DFT results

With optB88-vdW//r2SCAN+rVV10, we obtain for the reaction N-H* + Hf(OtBu)4 → N-Hf(OtBu)3* + tBuOH (Hf(OtBu)4 = tetrakis(tert-butoxo)hafnium) at a full inhibitor layer of acetic acid (bound by AcOH + NH2* → C2H3O2* + NH3; 4.3 per nm²), less one molecule per cell, on amorphous Si3N4 with 4.3 NH2 and 4.3 NH per nm² (1.16 nm² cell) (remark: not checked against measurements; its edge-sharing tetrahedra may be unusually reactive; one patch of a glass that a learned potential made; the slab has a lower form) an ETS − E(separated reactants) of 0.56 eV, a shift of the transition-state energy by the inhibitor, inhibited less uninhibited surface, each at its best site of 1.68 eV, an energy change of reaction from isolated reactants to adsorbed products of 0.47 eV and a ΔEr for non-interacting reactants going to non-interacting products of 0.41 eV.
Calculations on hcp Hf in P63/mmc with RPBE + Boltzmann transport with electron-phonon scattering (remark: the same calculation in r2SCAN missed its lab check on Hall coefficients for a constant mean free path) yield a normal Hall coefficient at 295 K (low field along a, negative for n-type conduction) of -2.25 ×10⁻¹⁰ m³/C, a low-field ordinary RH (295 K, H ∥ c) of 0.404 ×10⁻¹⁰ m³/C, an orientationally averaged weak-field ordinary Hall coefficient at 295 K of -1.36 ×10⁻¹⁰ m³/C and a Hall mobility μH limited by electron-phonon scattering (T = 295 K, from orientationally averaged quantities) of 4.7 cm²/Vs.
Calculations on dissolved Ti in WN in Pm-3m (rich limits set by the pure elements or spontaneous vacancies, ignoring other compounds) with PBEsol on r2SCAN geometries (remark: not checked against measurements; this route is in doubt) yield an equilibrium Ea for interstitial diffusion from the ground-state site, W-rich of 6.40 eV and an equilibrium Ea for interstitial diffusion from the ground-state site, N-rich of 6.40 eV.
Calculations on the second transition state in the aqueous cleavage of the Si-O bond of Si(OH)3-OSi(OH)3 (a cluster model of SiO2) by acid hydrolysis with H3O⁺ (3 further explicit waters, etchant at 1 mol/L, associative path; at this point: Si-O breaks and H transfer) with ωB97M-V/SMD//B3LYP-D4 yield a WBI of the Si–O bond to the leaving group of 0.28, a partial charge on the central Si from IAO population analysis of 1.90 e and a leaving O atom charge (IAO) of -0.86 e.
Calculations on the gas-phase reaction Al(OiPr)3 → Al(OiPr)2 + OiPr with a collision-limit estimate on r2SCAN-D4//PBE0-D3(BJ) (remark: not checked against measurements) yield an upper-limit estimate of log10(k∞ / s⁻¹) at T = 200 °C of -29.4, an upper-limit estimate of log10(k∞ / s⁻¹) at T = 300 °C of -20.5 and an upper-limit estimate of log10(k∞ / s⁻¹) at T = 400 °C of -14.3.
Calculations on Si at the Ir Σ11 (113) symmetric tilt GB with [1-10] tilt axis (fcc) (one solute per 0.86 nm² of boundary area) with r2SCAN (remark: not checked against measurements) yield a solute segregation energy at the as-cleaved fracture surface, no redistribution to more stable sites, relative to a substitutional site in bulk Ir (negative means attraction to the surface) of -1.36 eV.
With HISS, we obtain for O interstitial in 1:1:2 (In:Ga:Zn) amorphous In-Ga-Zn oxide (εF at the CBM, chemical potential from ½O2, site with a peroxo group for q = 0, binding Ga (1.96 Å) and Zn (2.06 Å) through one O, Ga (1.88 Å) and Zn (1.93 Å) through the other) (remark: a learned potential made the glass; not checked against measurements, and a related check on crystals missed; a single hole may be bound too weakly; one site in one model) a defect formation energy E^f[X^q] for q = -1 of -0.34 eV.
With ωB97M-V/C-PCM//B3LYP-D4, we obtain for the reaction of H3O⁺(aq) with the Ta2O5 model cluster TaO(OH)2-OTaO(OH)2 that hydrolyzes the Ta–O bond (no further explicit waters, etchant at 1 mol/L, hydrolysis) (remark: this method missed its lab check; the metal has fewer neighbors than in many solids, so may react far more easily than its film; the metal may hold too few waters; with so few waters the separated reactants lie too high, so the etchant seems too reactive; ωB97M-V's barriers on metals are below measured ones; forms with a further bridge, which can be much lower, were left out) a Gibbs energy of activation at 25 °C taken as the largest increase from the reactants or any preceding minimum of 108.5 kJ mol⁻¹ and a log10 of the reaction rate per bond in 1/s from the Eyring equation at 25 °C with 1 M etchant of -6.2.
Calculations on the etch step (*O)3SiF + HCOOH(g) → (*O)2SiF(OCHO) + *OH (HCOOH breaking the Si-O back bond) on OH-terminated amorphous SiO2 (4.1 OH nm⁻²) (1.45 nm² slab cell, reaction at the Si with starting bonds of 1.59 Å to F and 1.60, 1.61 and 1.63 Å to O, of which the 1.63 Å one is cleaved) with rev-vdW-DF2//r2SCAN+rVV10 (remark: not checked against measurements; one patch of a glass that a learned potential made; one site of one small amorphous model; the reference surface relaxed to a lower form; the surface is metastable, as it has a lower form) yield an adsorption energy ΔE_ads of the unreacted species (more negative = more strongly bound) of -0.76 eV, an energy of the product state with respect to the non-interacting reactants of -0.82 eV and a reaction energy at the most favourable site found (product relative to separated reactants) of -1.06 eV.
With HSE06-D3(BJ)//r2SCAN+rVV10, we obtain for the reaction Al(CH3)3(g) → Al(CH3)2* + CH3* (dissociative adsorption) at two atoms of one trimer (bare As and bare As) on clean GaAs (111)B substrate with the (2×2) surface structure (in-plane supercell area 1.66 nm²) (remark: not checked against measurements) an E_ads of the unreacted molecule (negative = bound) of -0.80 eV and an overall reaction energy, from the separated reactants to the product of -1.21 eV.
Calculations on interstitial Fe (Fe_i) in monoclinic HfO2 (charge +1, spin 3/2, about Ci symmetry, nucleus: O with 1 Fe at 2.01 Å and 3 Hf at 2.09 to 2.18 Å, 2.01 Å from the atom with the most spin, mean of 2 alike) with HSE06 yield a principal component of A(¹⁷O) with the smallest absolute value of -7.40 MHz, a ¹⁷O HFC principal value Aii (second largest in magnitude) of -8.47 MHz, a ¹⁷O A-tensor eigenvalue of largest magnitude of -13.7 MHz and a core-polarisation term of the isotropic ¹⁷O HFCC of 1.84 MHz.
Calculations on germanium-doped P6₃mc GaN with 2.08% substitution on the nitrogen sublattice (9.2×10²⁰ dopant atoms/cm³) (periodic neutral impurities, r2SCAN lattice of the undoped host, spin-orbit coupling neglected) with TASK on r2SCAN geometries (remark: not checked against measurements; the valence band edge is ill-defined) yield a calculated mean energy of the minority-spin Ge p level in the gap (above the valence band edge) of 1.06 eV, a calculated bottom of the minority-spin Ge p level in the gap (above the valence band edge) of 0.83 eV, a calculated top of the minority-spin Ge p level in the gap (above the valence band edge) of 1.22 eV, a filling of the minority-spin Ge p level in the gap of 67 % and a share on Ge of the minority-spin Ge p level in the gap of 30 %.
Calculations on the reaction Ru(tmm)(CO)3 → Ru(tmm)(CO)2* + CO (Ru(tmm)(CO)3 = tricarbonyl(trimethylenemethane)ruthenium) at a full inhibitor layer of 3-hexyne (bound by hexyne + H* → C6H11*; 2.7 per nm²), less one molecule per cell, on amorphous TiO2 surface with an OH density of 4.1 nm⁻² (in-plane cell area 1.46 nm²) with optB88-vdW//r2SCAN+rVV10 (remark: not checked against measurements; an unconfirmed saddle; one patch of a glass that a learned potential made) yield an ETS − E(separated reactants) of 0.70 eV, an activation barrier from the adsorbed state of 1.60 eV and a shift of the transition-state energy by the inhibitor, inhibited less uninhibited surface, each at its best site of -0.02 eV.
With LAK, we obtain for ReGe2 in C2/m, monoclinic (structure optimized with r2SCAN, axes chosen so that a > c > b) an average Fermi velocity of 2.63 ×10⁵ m/s.
Calculations on a C atom (in C2H4O; bonded to O and C, and to 3 W of the surface) of reacted acetic acid (split into C2H4O (on W) and O (on W)) on clean W(110) (adsorbate coverage of 0.88 per nm²) with RPBE ΔSCF on r2SCAN+rVV10 geometries (remark: not checked against measurements; other products may be lower) yield a C 1s binding energy shift with respect to C bound to 2 O and another C in gaseous AcOH (adsorbate-free surface's work function added) of -5.48 eV.
Calculations on the reaction Al-O + H2 → Al-H + H-O of one molecule with one Al-O bond in Al2O3 glass (mean value for 3 representative bonds) with r2SCAN+rVV10 (remark: this method missed its lab check on reaction energies; a learned potential made the glass; the search is unsure in glasses with a metal; many such bonds gave no path; at some sites the attacked bond doesn't fully break) yield a ΔE_rxn (vs. free molecule + empty glass, negative = favourable) of 1.79 eV.